Computed values

0.5 ML O(3-fold hollow)/W(110)-(2×1), surface W atom (bonded to H, 2 O and 10 W; 1.1 Å below the adsorbate-free surface's top heavy atom) beside the adsorbed product of the step NH3 → NH2* + H* (NH3 dissociates at a bond to H), at a coverage of 0.88/nm² by PBEsol ΔSCF on r2SCAN+rVV10 geometries (remark: its lab check passed, but had no case like this; the product may have lower forms) -> W 4f7/2 core-level binding energy relative to E_F (calibrated against one experimental peak) 31.76 eV, W 4f7/2 BE shift from the substrate signal 0.37 eV